Calculated properties

r²SCAN run on WN (space group Pm-3m, no. 221), germanium interstitial defect finished: Bader charge of Ge = 2.21 e, magnetic moment of Ge = 0 μB, relaxation volume = 11.0 Å³, shortest Ge-N distance = 1.95 Å
r²SCAN run on Ta5N6 (space group P63/mcm), interstitial Ge finished: Bader charge of Ge = 1.73 e, magnetic moment of Ge = 0 μB, relaxation volume = 7.1 Å³, shortest Ge-N distance = 2.09 Å
r²SCAN run on diamond-cubic Ge (space group Fd-3m), vacancy of Ge next to interstitial F, at the measured lattice, charge -3, atom: Ge with 1 F at 1.79 Å and 3 Ge at 2.42 to 2.43 Å, 1.8 Å from the defect finished: Bader charge of Ge (ground state) = 0.51 e, change in the Bader charge of Ge (from the perfect crystal) = 0.51 e